{"compound": "dissociation of Si3H8* into SiH3SiHSiH3* and H* on the Si-terminated C54 TiSi2(111) surface precovered with 10.3 Cl atoms/nm²", "system": "1.36 nm² of surface per periodic cell", "method": "RPBE//rev-vdW-DF2", "remark": "the layer has a lower arrangement that the search missed; the surface itself rearranges; counts from the reactant's rearranged layer; the top may be too high, as its layer is in a higher form than the reactant's; may include a further rebuilding of the surface", "energy of the transition state relative to the gas-phase reactant [eV]": 3.16}
{"compound": "dissociation of adsorbed SiHF3 into adsorbed SiF3 and H on Rh(211)", "method": "RPBE//rev-vdW-DF2", "remark": "the path may rise further; it probably has a faster way to split; only an estimate, as no saddle converged; the top lies below the separated reactants or products", "energy of the transition state relative to the gas-phase reactant [eV]": 0.10}
{"compound": "decomposition of surface-bound MoCl5 to surface-bound MoCl4 and Cl on Mo(110) with 10.7 coadsorbed NH per nm²", "system": "1.12 nm² of surface per periodic cell", "method": "RPBE//rev-vdW-DF2", "remark": "the barrier may be too high, as the path starts above the reactants' lowest state; the layer rearranges into a higher form than its reference, and a lower one may exist", "energy of the transition state relative to the gas-phase reactant [eV]": 1.12}
{"compound": "reaction Ru(C6H6)(chd)* → Ru(cyclo[CCHCHCHCHCH])(chd)* + H* on Ru(0001) precovered with 5.0 O per nm²", "system": "1.59 nm² cell, chd: 1,3-cyclohexadiene", "method": "optB88-vdW//rev-vdW-DF2", "remark": "the same calculation in rev-vdW-DF2 missed its lab check on clean surfaces' barriers; any barrier to entering the layer is left out", "energy of the transition state relative to the gas-phase reactant [eV]": -1.01}
{"compound": "the reaction Ir(acac)3* → Ir(CH3C(O)CC(CH3)O)(acac)2* + H* on Ir(111) precovered with 11.2 Al per nm²", "system": "1.61 nm² cell, acac: acetylacetonate", "method": "r2SCAN+rVV10//rev-vdW-DF2", "remark": "the same calculation in rev-vdW-DF2 missed its lab check on clean surfaces' barriers; the surface itself rearranges; the layer rearranges into a higher form than its reference, and a lower one may exist; the search may have missed a lower arrangement of the layer", "energy of the transition state relative to the gas-phase reactant [eV]": -2.79, "energy of the transition state less that on the clean surface, both relative to the gas [eV]": -0.23}